First-principles data

Task: estimate the r2SCAN meta-GGA result for TaFeAs (F-43m).
Answer: m_e* (DOS) 0.74 m₀, effective density of states at the conduction band edge at 300 K 1.6e+19 cm⁻³, gap to the next-higher conduction band 0.37 eV, hole effective mass m_p* 0.94 m₀, density-of-states mass m_d* for holes 3.8 m₀ and 300 K effective density of valence-band states N_V 1.9e+20 cm⁻³

Task: estimate the r2SCAN+rVV10 result for Rb3Ba2NpS6 (C2/m).
Answer: m_e* (DOS) 4.2 m₀, effective density of states at the conduction band edge at 300 K 2.1e+20 cm⁻³, energy offset of the next same-spin conduction band 0.01 eV, hole effective mass m_p* 7.1 m₀, density-of-states mass m_d* for holes 5.3 m₀ and 300 K effective density of valence-band states N_V 3e+20 cm⁻³

Q: What does r2SCAN+U give for MnTe2O5 (Pbcn)?
A: The m_e* (DOS) is 1.2 m₀, the effective density of states at the conduction band edge at 300 K is 3.2e+19 cm⁻³, the energy offset of the next same-spin conduction band is 0.40 eV, the hole effective mass m_p* is 2.9 m₀, the density-of-states mass m_d* for holes is 5.8 m₀ and the 300 K effective density of valence-band states N_V is 3.5e+20 cm⁻³.

Task: estimate the r2SCAN+rVV10 result for C15H8N2OS (P21).
Answer: m_e* (DOS) 10 m₀, effective density of states at the conduction band edge at 300 K 8.4e+20 cm⁻³, gap to the next-higher conduction band 0.00 eV, hole effective mass m_p* 2.7 m₀, density-of-states mass m_d* for holes 3.2 m₀ and 300 K effective density of valence-band states N_V 1.5e+20 cm⁻³

Q: What does r2SCAN meta-GGA give for NiNp3O10 (P-1)?
A: The m_e* (DOS) is 13 m₀, the effective density of states at the conduction band edge at 300 K is 1.2e+21 cm⁻³, the energy offset of the next same-spin conduction band is 0.00 eV, the density-of-states mass m_d* for holes is 22 m₀, the 300 K effective density of valence-band states N_V is 2.6e+21 cm⁻³ and the valence-band separation E_v1 − E_v2 within the VBM spin channel is 0.03 eV.

Q: What does r2SCAN+rVV10 give for C22H26Cl2N6Pd (P-1)?
A: The m_e* (DOS) is 11 m₀, the effective density of states at the conduction band edge at 300 K is 8.7e+20 cm⁻³, the gap to the next-higher conduction band is 0.03 eV, the hole effective mass m_p* is 19 m₀, the density-of-states mass m_d* for holes is 13 m₀ and the 300 K effective density of valence-band states N_V is 1.1e+21 cm⁻³.

Q: What does r2SCAN meta-GGA give for TlBe2PuF8 (R-3)?
A: The m_e* (DOS) is 41 m₀, the effective density of states at the conduction band edge at 300 K is 6.6e+21 cm⁻³, the energy offset of the next same-spin conduction band is 0.00 eV, the separation between the spin-up and spin-down conduction band minima is 1.58 eV, the density-of-states mass m_d* for holes is 27 m₀ and the 300 K effective density of valence-band states N_V is 3.5e+21 cm⁻³.

Task: estimate the r2SCAN meta-GGA result for Bi6ZnO8(SO4)2 (C2).
Answer: m_e* (DOS) 0.96 m₀, effective density of states at the conduction band edge at 300 K 2.4e+19 cm⁻³, gap to the next-higher conduction band 0.39 eV, hole effective mass m_p* 3.6 m₀, density-of-states mass m_d* for holes 5.5 m₀ and 300 K effective density of valence-band states N_V 3.3e+20 cm⁻³

Task: estimate the r2SCAN+rVV10 result for HoYCBr2 (P3m1).
Answer: m_e* (DOS) 1.6 m₀, effective density of states at the conduction band edge at 300 K 5e+19 cm⁻³, gap to the next-higher conduction band 3.33 eV, hole effective mass m_p* 1.9 m₀, density-of-states mass m_d* for holes 5.2 m₀ and 300 K effective density of valence-band states N_V 3e+20 cm⁻³

Task: estimate the r2SCAN+rVV10 result for C9H8N2S5 (P-1).
Answer: m_e* (DOS) 8.8 m₀, effective density of states at the conduction band edge at 300 K 6.5e+20 cm⁻³, gap to the next-higher conduction band 0.23 eV, hole effective mass m_p* 7.6 m₀, density-of-states mass m_d* for holes 9.8 m₀ and 300 K effective density of valence-band states N_V 7.7e+20 cm⁻³

Task: estimate the r2SCAN+U+rVV10 result for Cs2SrVI6 (Fm-3m).
Answer: m_e* (DOS) 1.9 m₀, effective density of states at the conduction band edge at 300 K 6.7e+19 cm⁻³, energy offset of the next same-spin conduction band 0.05 eV, hole effective mass m_p* 4.0 m₀, density-of-states mass m_d* for holes 4.3 m₀ and 300 K effective density of valence-band states N_V 2.3e+20 cm⁻³

Task: estimate the r2SCAN meta-GGA result for Ba4Ta2O9 (P-3c1).
Answer: m_e* (DOS) 2.3 m₀, effective density of states at the conduction band edge at 300 K 8.7e+19 cm⁻³, gap to the next-higher conduction band 0.00 eV, hole effective mass m_p* 7.3 m₀, density-of-states mass m_d* for holes 11 m₀ and 300 K effective density of valence-band states N_V 9.7e+20 cm⁻³

Task: estimate the r2SCAN+rVV10 result for K2Pa2S5 (Cmce).
Answer: m_e* (DOS) 8.4 m₀, effective density of states at the conduction band edge at 300 K 6.1e+20 cm⁻³, energy offset of the next same-spin conduction band 0.00 eV, separation between the spin-up and spin-down conduction band minima 0.06 eV, hole effective mass m_p* 4.7 m₀ and density-of-states mass m_d* for holes 3.0 m₀

Q: What does r2SCAN+rVV10 give for RbKBeBr4 (P21/m)?
A: The m_e* (DOS) is 0.35 m₀, the effective density of states at the conduction band edge at 300 K is 5.3e+18 cm⁻³, the gap to the next-higher conduction band is 1.25 eV, the hole effective mass m_p* is 1.6 m₀, the density-of-states mass m_d* for holes is 5.9 m₀ and the 300 K effective density of valence-band states N_V is 3.6e+20 cm⁻³.

Task: estimate the r2SCAN+rVV10 result for Rb2Hg3Se4 (Ibam).
Answer: m_e* (DOS) 0.22 m₀, effective density of states at the conduction band edge at 300 K 2.7e+18 cm⁻³, gap to the next-higher conduction band 0.75 eV, hole effective mass m_p* 2.4 m₀, density-of-states mass m_d* for holes 5.8 m₀ and 300 K effective density of valence-band states N_V 3.5e+20 cm⁻³

Task: estimate the r2SCAN+U result for NaFe(SeO3)2 (Pnma).
Answer: m_e* (DOS) 16 m₀, effective density of states at the conduction band edge at 300 K 1.5e+21 cm⁻³, energy offset of the next same-spin conduction band 0.00 eV, hole effective mass m_p* 4.5 m₀, density-of-states mass m_d* for holes 7.2 m₀ and 300 K effective density of valence-band states N_V 4.9e+20 cm⁻³

Task: estimate the r2SCAN+U result for Ba2CrMoO6 (I4/mmm).
Answer: m_e* (DOS) 6.1 m₀, effective density of states at the conduction band edge at 300 K 3.8e+20 cm⁻³, energy offset of the next same-spin conduction band 0.00 eV, hole effective mass m_p* 1.9 m₀, density-of-states mass m_d* for holes 3.1 m₀ and 300 K effective density of valence-band states N_V 1.3e+20 cm⁻³

Q: What does r2SCAN+U give for In2AlMoO6 (R3)?
A: The m_e* (DOS) is 0.34 m₀, the effective density of states at the conduction band edge at 300 K is 4.9e+18 cm⁻³, the energy offset of the next same-spin conduction band is 2.08 eV, the hole effective mass m_p* is 4.4 m₀, the density-of-states mass m_d* for holes is 4.7 m₀ and the 300 K effective density of valence-band states N_V is 2.5e+20 cm⁻³.

Task: estimate the r2SCAN meta-GGA result for KYMo2O8 (P-3m1).
Answer: m_e* (DOS) 3.3 m₀, effective density of states at the conduction band edge at 300 K 1.5e+20 cm⁻³, gap to the next-higher conduction band 0.00 eV, hole effective mass m_p* 3.9 m₀, density-of-states mass m_d* for holes 11 m₀ and 300 K effective density of valence-band states N_V 9.1e+20 cm⁻³

Task: estimate the r2SCAN meta-GGA result for Li3Rh3GeO8 (R-3m).
Answer: m_e* (DOS) 2.8 m₀, effective density of states at the conduction band edge at 300 K 1.2e+20 cm⁻³, gap to the next-higher conduction band 0.33 eV, hole effective mass m_p* 3.5 m₀, density-of-states mass m_d* for holes 7.5 m₀ and 300 K effective density of valence-band states N_V 5.1e+20 cm⁻³

Q: What does r2SCAN meta-GGA give for Li2Tl2SeS3 (C2)?
A: The m_e* (DOS) is 0.28 m₀, the effective density of states at the conduction band edge at 300 K is 3.8e+18 cm⁻³, the gap to the next-higher conduction band is 1.29 eV, the hole effective mass m_p* is 0.88 m₀, the density-of-states mass m_d* for holes is 1.2 m₀ and the 300 K effective density of valence-band states N_V is 3.3e+19 cm⁻³.

Task: estimate the r2SCAN meta-GGA result for KAlAs2O7 (P-1).
Answer: m_e* (DOS) 0.51 m₀, effective density of states at the conduction band edge at 300 K 9.1e+18 cm⁻³, gap to the next-higher conduction band 1.47 eV, hole effective mass m_p* 5.9 m₀, density-of-states mass m_d* for holes 6.9 m₀ and 300 K effective density of valence-band states N_V 4.5e+20 cm⁻³

Task: estimate the r2SCAN+rVV10 result for Cs2CuI2Br4 (I4/mmm).
Answer: m_e* (DOS) 1.4 m₀, effective density of states at the conduction band edge at 300 K 4.3e+19 cm⁻³, energy offset of the next same-spin conduction band 0.00 eV, separation between the spin-up and spin-down conduction band minima 0.02 eV, hole effective mass m_p* 1.1 m₀ and density-of-states mass m_d* for holes 3.2 m₀

Q: What does r2SCAN meta-GGA give for RbHgF4 (C2/c)?
A: The m_e* (DOS) is 23 m₀, the effective density of states at the conduction band edge at 300 K is 2.9e+21 cm⁻³, the energy offset of the next same-spin conduction band is 0.00 eV, the hole effective mass m_p* is 16 m₀, the density-of-states mass m_d* for holes is 10 m₀ and the 300 K effective density of valence-band states N_V is 8.1e+20 cm⁻³.